{"formula": "ZnNiCo₃O₈", "sg": "R3m", "xc": "r2SCAN+U", "energy relative to competing phases [meV/atom]": 87}
{"formula": "SrCaZnIn₇", "sg": "P4mm", "xc": "r2SCAN", "energy relative to competing phases [meV/atom]": 28}
{"formula": "Ge₂RuI₆", "sg": "C2/m", "xc": "r2SCAN+rVV10", "energy relative to competing phases [meV/atom]": 38}
{"formula": "BaMnPb", "sg": "P4/nmm", "xc": "r2SCAN", "energy relative to competing phases [meV/atom]": 76, "N(E_F) [per eV per atom]": 0.07}
{"formula": "Ga2Al4O9", "sg": "P-3c1", "xc": "r2SCAN", "energy relative to competing phases [meV/atom]": 20, "E_coh [eV/atom]": 5.92}
{"formula": "Mn2VCl6", "sg": "R-3", "xc": "PBE", "energy relative to competing phases [meV/atom]": -6}
{"formula": "CuP₂O₆", "sg": "I4₁22", "xc": "PBE", "energy relative to competing phases [meV/atom]": -22}
{"formula": "K₃Au₃Bi₂", "sg": "R-3m", "xc": "r2SCAN+rVV10", "energy relative to competing phases [meV/atom]": -19}